First-principles data

We ran LAK on r2SCAN geometries on an In atom (neighbours O at 2.15, 2.18, 2.24, 2.24, 2.24 and 2.27 Å; nearest metal Ga at 3.16 Å; 5.03 Å from the defect) at an O vacancy holding one H (charge 0; as H on metal; the missing O was bonded to 1 In, 2 Ga and 1 Zn; nearest metals In at 1.8 Å, Ga at 2.0 Å, Zn at 2.2 Å, Ga at 2.5 Å and Ga at 3.5 Å) in a-InGaZnO (In:Ga:Zn = 3:2:1) (remark: not checked against measurements; a learned potential made the glass; it may ionize in a larger cell; the isotropic part lacks core polarization; this form is never the stable one in HSE06) and found that its ¹¹⁵In hyperfine tensor average (Axx + Ayy + Azz)/3 is 63.7 MHz, its principal ¹¹⁵In hyperfine coupling constant of least magnitude is 61.4 MHz, its second-strongest principal hyperfine coupling to the indium-115 nucleus is 61.7 MHz and its principal hyperfine parameter Aii of ¹¹⁵In (largest in magnitude) is 68.1 MHz.
When an extra Li atom in amorphous Ga2O3 (charge +1, Fermi level at mid-gap, mean over cells' lowest sites) is calculated with r²SCAN (remark: not checked against measurements; a learned potential made the glass), the E_sol vs. bulk Li is -3.52 eV and the E_sol (ref. free Li atom) is -5.09 eV.
When the gas-phase ion-pair formation e⁻ + SiCl2Br → SiCl2⁺ + Br⁻ + e⁻ is calculated with CCSD(T)//ωB97X-D3(BJ) (remark: not checked against measurements), the 0 K thermochemical limit for the reaction is 8.43 eV.
We ran r2SCAN+rVV10 on the etch step (*Si)SiF3 + H2O(g) → *SiH + SiF3(OH)(g) (H2O breaking the last Si-Si back bond; once the site has reacted with 2 HF) on Si(110), with one H on each top Si atom (1.25 nm² cell) (remark: its k-points omit Γ, so the gap may be too wide; may include the relief of strain in an etched pit) and found that its position of the slab's highest occupied electronic level after the step and loss of any gaseous product (vacuum level set to zero) is -5.35 eV and its position of the slab's lowest empty electronic level after the step and loss of any gaseous product (vacuum level set to zero) is -3.23 eV.